First-principles data

HSE06 run on monoclinic ZrO2 (P21/c), Sc on Zr's site next to interstitial H, charge +1, spin 1/2, about C1 symmetry, nucleus: H with 1 O at 0.98 Å and 1 Sc at 2.28 Å, part of the defect, 2.66 Å from the atom with the most spin (remark: a lower, rearranged state exists) finished: ¹H Fermi contact coupling = 0.30 MHz, axial component b of the ¹H hyperfine tensor (with A∥ = a + 2b) = 3.12 MHz, spin density integrated over the atom's Voronoi cell = -0.001 electrons
TASK on r2SCAN geometries run on N-doped Si3Ge (P-4m2, 2.08% of Ge sites substituted, 2.5×10²⁰ cm⁻³), ordered (non-random) alloy, ordered array of neutral dopants, undoped-host r2SCAN cell, site point group Cs, SOC off (remark: not checked against measurements; another form is close in energy, and other methods may prefer it; other states lie between the host-like edges) finished: theoretical minimum filled-to-empty band gap E_gap of the doped material across the Brillouin-zone sampling points = 0.649 eV
HISS run on threefold-coordinated In atom (two P neighbors, one O neighbor, one dangling bond) near the Al2O3/In-terminated InP(001) interface, 0.4 Å into the InP from interface 2, the lower cation-terminated (001) face of InP against Al2O3, total charge 0, reaction: In-H + H2O → In-OH + H2 (remark: one path at one site in one model; an end point may not be fully relaxed; not checked against measurements) finished: ΔE‡ (forward) = 0.95 eV, reverse barrier = 1.25 eV, E_FS − E_IS = -0.30 eV
r2SCAN run on Ge, substitutional Al next to a H interstitial, at the measured lattice, charge 0, Cs symmetry, local vibrational mode: the 4th highest of 5, mainly a stretch of Ge-Al (remark: the cell may be too small) finished: harmonic wavenumber = 397 cm^-1
RPBE//r2SCAN+rVV10 run on amorphous Al2O3 with an areal fluorine density of 7.2 atoms/nm², etch step *AlF + *O + HF(g) + HF(g) → *AlF-F + *O-H + HF(g) (HF splitting its H-F bond over AlF and O, with a second HF as the proton's relay), at a site with one Al, initially bonded to F at 1.78 Å and to O at 1.80, 1.88, 1.88 and 1.88 Å, 1.11 nm² cell (remark: not checked against measurements; a better way to the gas may need less; one patch of a glass that a learned potential made; one site of one small amorphous model; the surface is metastable, as it has a lower form) finished: energy required to desorb the volatile reaction product = 0.39 eV
r2SCAN+rVV10 run on Pd_3 on clean TiC(100), lowest in energy among the flat-lying isomers finished: minimum Pd-Pd interatomic distance in the cluster = 2.74 Å, nearest-neighbor distance to a surface C atom = 1.96 Å, Bader net charge on the supported cluster (positive = electron-deficient) = -0.56 e, cluster net spin magnetic moment from Hirshfeld analysis = 0.0 μ_B, E_adh (vs. isolated cluster at its as-adsorbed geometry, positive if bound) = 9.06 eV
r2SCAN run on Pt (Fm-3m), mode I cleavage on (311) (remark: this method missed its lab check; a lower, probably false magnetic state was set aside; leaves out plastic flow and lattice trapping) finished: minimum Griffith mode-I fracture toughness over crack-front directions = 0.79 MPa m^0.5, ideally brittle (Griffith) mode I toughness, maximised over crack front orientation = 0.80 MPa m^0.5
HISS run on ordinary C–C bond in the vicinity of the interface of SiO2 with the polar surfaces of 4H-SiC (model 4), 1.1 Å into the 4H-SiC from its (0001) silicon-face interface with SiO2 (interface 1) (remark: one site in one model; one charge is only metastable; the same calculation in HSE06 missed its lab check) finished: 0/-1 trap level above the valence band edge of 4H-SiC = 4.67 eV, 0/-2 trap level above the valence band edge of 4H-SiC = 4.44 eV, -1/-2 trap level above the valence band edge of 4H-SiC = 4.20 eV